Simulation summary

At the HSE06 on r²SCAN geometries level, an O atom (bonded to 4 In; to 3 In without the defect; 3.99 Å from the defect) at interstitial H (charge -1; as a hydroxyl; nearest metals Ga at 2.5 Å, In at 2.6 Å, In at 2.8 Å, In at 2.8 Å and In at 3.1 Å) in a-InGaZnO<sub>4</sub> at a low density of 5.24 g/cm³ (remark: such values missed their lab check; a learned potential made the glass; metals trap two of the electrons, and in HSE06 such forms are almost never as stable as charge +1) shows a ¹⁷O quadrupole coupling constant (C_Q) of 4.04 MHz.